Calculated properties

Crystal; System; Method; Remark; Stable charge state at the CBM of 4H-SiC [e]
Si dangling bond with three C back-bonds where N replaces the Si, near an Al2O3/4H-SiC(0001) interface; distance from interface 1 0.9 Å, within 4H-SiC, (0001) Si-face in contact with Al2O3; DFT-r2SCAN; "one site in one model; shallow levels aren't counted"; 0.00